Calculated properties

According to r2SCAN+rVV10, a loss peak (mostly the O-H stretch of weakly hydrogen-bonded OH bonded to Si; the higher in wavenumber of 2 such) in the infrared difference spectrum (after less before, reacting groups only, field normal to the surface, 20 cm-1 line width) of the step O-H* + Ru(EtCp)(dmpd) → O-Ru(dmpd)* + EtCpH (dmpd = 2,4-dimethylpentadienyl) on α-cristobalite SiO2(101) with 4.9 single silanols per nm² (1.6 nm² cell) (remark: such values missed their lab check in r2SCAN+rVV10; the product may have lower forms) has a harmonic wavenumber of 3773 cm-1.